{"formula": "YSc2Pt3", "sg": "#123", "xc": "DFT (r2SCAN)", "ρλ product along the least favorable axis [×10⁻¹⁶ Ω m²]": 9.71}
{"formula": "MgBeS2", "sg": "#115", "xc": "DFT (r2SCAN)", "bulk/shear modulus ratio": 2.20, "longitudinal speed of sound [km/s]": 7.40, "transverse acoustic velocity [km/s]": 3.93, "mean sound velocity v_m [km/s]": 4.40, "Debye temperature [K]": 497, "minimal lattice thermal conductivity (k_min) [W/m·K]": 1.2}
{"formula": "Li4MnTiO6", "sg": "C2", "xc": "r²SCAN+U shifted to the HSE06 gap", "index of refraction at 589 nm for light polarized perpendicular to the ab-plane": 2.09, "refractive index along the b axis at 589 nm": 2.23, "real part of the refractive index for E ∥ a at 589 nm": 2.24}
{"formula": "Cu5Si2", "sg": "Cmcm", "xc": "DFT (r2SCAN)", "Cu–Si nearest-neighbor distance [Å]": 2.32}
{"formula": "NiAlW2O8", "sg": "#1", "xc": "hybrid DFT (HSE06)", "calculated minimum direct energy gap [eV]": 1.33}
{"formula": "NaScVBr6", "sg": "#163", "xc": "r²SCAN+U+rVV10", "formation energy [eV per atom]": -1.66}
{"formula": "Y2ReB6", "sg": "#55", "xc": "DFT (r2SCAN)", "absorptive part ε_2 of the interband dielectric function averaged from 800 to 2500 nm": 18}
{"formula": "Cs2MnBr2Cl4", "sg": "#139", "xc": "r²SCAN+U+rVV10 shifted to the HSE06 gap", "index of refraction at 589 nm for light polarized perpendicular to the c-axis": 2.44, "n_c(589 nm)": 3.26}